Compound	Case	Method	Remark	Result
C in place of P at the interface of Au(001) on InP(001)	0.72×10¹⁴ per cm²	DFT (r2SCAN)	the reference site may not be converged; an idealized interface; this method failed its lab check on Si and Ge	segregation energy (from the interior of InP) -0.41 eV
Os(0001)/Mo2N(101) (anti-anatase structure) interface	-	r2SCAN+rVV10	-	work of separation 4.32 J/m²; work of adhesion (at most twice the metal's surface energy) 4.32 J/m²; contact angle 79 degrees; spacing 1.92 Å
junction between InxGa1−xAs (x = 0.3125) and Al0.8125Ga0.1875As0.8125Sb0.1875, pseudomorphic on InP(001)	-	HSE06+SOC	-	electron barrier from the first layer into the second 0.729 eV; hole barrier from the first layer into the second 0.215 eV; calculated first layer's gap 0.589 eV; calculated second layer's gap 1.533 eV
Ta(110)/PtCoO2(11−20) (delafossite structure) interface	-	r2SCAN+rVV10	-	spacing 1.66 Å
Pd(001) on LiF(001) (rock salt structure)	-	r2SCAN+rVV10 with HSE06 band edges	-	electron barrier 6.83 eV
hexagonal GaN(11-20) on an orthorhombic La3TaO7(100) substrate	-	r2SCAN+rVV10 with HSE06 band edges	-	valence offset (film less substrate) 0.46 eV; conduction offset (film less substrate) -1.27 eV
junction between In0.5625Ga0.4375P0.9375Sb0.0625 and ZnS1−xSex (x = 0.625), pseudomorphic on GaAs(110)	-	HSE06+SOC	this method failed a lab check: barrier for electrons	electron barrier from the first layer into the second -0.054 eV
amorphous P0.9Hf0.1O2.45 on 4H-SiC	-	r2SCAN with hybrid band edges	a learned potential made the glass; this method failed a lab check: barrier for electrons	electron barrier 4.723 eV
orthorhombic Nb3B4(001)/cubic BP(110)	-	r2SCAN+rVV10	this method failed a lab check: work of separation	work of separation 3.49 J/m²
hexagonal Zr(0001)/trigonal SrMg2As2(0001) interface	-	r2SCAN+rVV10 with HSE06 band edges	this method failed a lab check: a barrier's change between two metals on one substrate	electron barrier 0.09 eV; hole barrier 1.77 eV
I4mm BaSrTi2O6(110) [perovskite (100)] on Immm K2PtS2(011)	-	r2SCAN+rVV10	-	work of separation 0.60 J/m²; shortest distance across 2.72 Å; interface dipole 1.16 eV
rhombohedral BaSnF6(10-10) on an orthorhombic Sr3GeO(010) substrate	-	r2SCAN+rVV10 with HSE06 band edges	-	valence offset (film less substrate) -6.46 eV; conduction offset (film less substrate) 0.63 eV
a-Al2Hf2O7 gate dielectric on GaN	-	r2SCAN with hybrid band edges	a learned potential made the glass	hole barrier 1.132 eV
Fm-3m RbI(110) on Fm-3m GeTe(110)	-	r2SCAN+rVV10	-	work of separation 0.25 J/m²; shortest distance across 3.51 Å; interface dipole -0.70 eV
monoclinic Pd5B2(201)/tetragonal Ta2Si(112)	-	r2SCAN+rVV10	-	work of separation 4.55 J/m²; shortest distance across 1.98 Å; contact potential 1.03 eV
cubic Ba2MgWO6(100)/cubic Si(100)	-	r2SCAN+rVV10	-	work of separation 1.72 J/m²; shortest distance across 1.69 Å; interface dipole -3.83 eV
Pbcn W2C(101) on P-3m1 La2O2S(0001)	-	r2SCAN+rVV10 with HSE06 band edges	this method failed a lab check: a barrier's change between two metals on one substrate	electron barrier 1.03 eV; hole barrier 3.05 eV
Nb3Ir electrode on a-SiO2	-	DFT (r2SCAN)	a learned potential made the glass	effective work function 4.038 eV; work function of the parted electrode 3.883 eV
B in place of Si at the interface of C49-TiSi2(131) on Si(111)	1.3×10¹⁴ per cm²	DFT (r2SCAN)	another sort of site lies lower; an idealized interface; this method failed its lab check	electron barrier 0.71 eV; hole barrier 0.07 eV
La(111)/Al2O3(100) (β-gallia structure) interface	-	r2SCAN+rVV10 with HSE06 band edges	-	electron barrier 1.47 eV
Ru3Pt electrode on a-ZrO2	-	DFT (r2SCAN)	a learned potential made the glass; this method failed a lab check: effective work function on HfO₂	effective work function 4.642 eV
junction between BaTiO3 and CaZrO3, pseudomorphic on SrTiO3(001)	-	a dielectric-dependent hybrid+SOC	-	hole barrier from the first layer into the second 0.828 eV; calculated first layer's gap 3.203 eV; calculated second layer's gap 6.229 eV
Si(001)–Hf5Ge3 interface	-	r2SCAN with HSE06 band edges	-	electron barrier 0.27 eV; hole barrier 0.85 eV
Si(001)–NiSi interface, with Mg segregated at the interface	-	DFT (r2SCAN)	-	interface energy 1.24 J/m²
cubic HfC(100)/SiO2(001) [P41212] interface	-	r2SCAN+rVV10 with HSE06 band edges	this method failed a lab check: a barrier's change between two metals on one substrate	electron barrier 3.32 eV; hole barrier 4.24 eV
cubic BP(110)/cubic Ag2MoO4(110)	-	r2SCAN+rVV10	-	work of separation 1.59 J/m²; shortest distance across 1.44 Å; interface dipole 0.49 eV
tetragonal Cr5B3(112)/cubic Fe(110)	-	r2SCAN+rVV10	-	work of separation 5.52 J/m²; shortest distance across 1.95 Å; contact potential 0.18 eV
rhombohedral Ga2O3(01-12)/hexagonal Ru(10-11)	-	r2SCAN+rVV10	this method missed its lab check	electronic permittivity of the film along the normal 4.03
monoclinic Ta2Te3(20-1)/rhombohedral Sb2TeSe2(0001)	-	r2SCAN+rVV10	this method failed a lab check: work of separation	work of separation 0.27 J/m²
a-Si0.8Ga0.2O1.9 gate dielectric on 4H-SiC	-	r2SCAN with hybrid band edges	a learned potential made the glass; this method failed a lab check: barrier for electrons	electron barrier 2.032 eV
NiSi2 on SiGe(001)	-	DFT (r2SCAN)	-	interface energy 0.90 J/m²
MgCu2-type ScNi2(111)/cubic NiMnSb(111)	-	r2SCAN+rVV10	-	work of separation 3.22 J/m²; shortest distance across 2.30 Å; contact potential 0.97 eV